Simulation summary

Within MACE-MPA-0 (machine-learned potential), Ba2GaNbO6 (Fm-3m) is found to have a mean atomic volume of 13.6 Å^3/atom.
CaSiP2O8 (C2/c) (-3.6% uniaxial strain along [001]) was studied in PBEsol, where its mean atomic volume equals 10.9 Å^3/atom.
Within PBEsol, MnSe (manganese selenide) (P63/mmc, no. 194) (on the lattice of MnTe) is found to have a maximum spin magnetic moment on a single atom of 4.057 μ_B.
NbTa intermetallic (Cmmm, no. 65) was studied in r2SCAN, where its E_f equals 0.00 eV per atom.